Calculations on CF2 adsorbed on GaN(10-10), with one F on each top Ga and one H on each top N (coverage 1.01 per nm², reacted: CF3 (with F from the surface, on Ga)) with ωB97M-V//r²SCAN+rVV10 (remark: not checked against measurements; other products may be lower) yield a reactive adsorption energy E_ads vs. gas-phase adsorbate (more negative = stronger binding) of -1.28 eV.
With ωB97M-V//r²SCAN+rVV10, we obtain for XeF2 at the mono-Cl-terminated Si(111) surface, one Cl per topmost Si (coverage 0.87 per nm², reacted: split into Xe (unbound) and 2 × F (on Si), 2 Xe-F bonds opened) (remark: not checked against measurements; other products may be lower) a reactive adsorption energy E_ads vs. gas-phase adsorbate (more negative = stronger binding) of -5.30 eV.
Calculations on AlEt3 adsorbed on bare monoclinic HfO2(001) (coverage 0.95 per nm², reacted: split into AlC4H10 (on Hf and O) and C2H5 (on Hf), 1 Al-C bond opened) with r²SCAN+rVV10 (remark: not checked against measurements; counts from the monomer, though the vapour can be largely dimers; the surface is metastable, as it has a lower form; other products may be lower) yield a reactive adsorption energy E_ads vs. gas-phase adsorbate (more negative = stronger binding) of -3.77 eV.
With RPBE-D3//r²SCAN+rVV10, we obtain for BuSH adsorbed on bare monoclinic ZrO2(-111) (coverage 0.75 per nm², reacted: split into C4H9S (on Zr) and H (on O), 1 S-H bond opened) (remark: not checked against measurements; other products may be lower) a reactive adsorption energy E_ads vs. gas-phase adsorbate (more negative = stronger binding) of -1.33 eV.